{"compound": "YbNi₂P₂", "space_group": "I4/mmm", "system": "(100) surface plane, 5.8 Å thick film", "method": "r2SCAN", "work function [eV]": 4.00}
{"compound": "ordered Mg₂In₂.₅Ga₀.₅", "space_group": "P-1", "method": "r2SCAN", "energy of formation [eV per atom]": -0.09}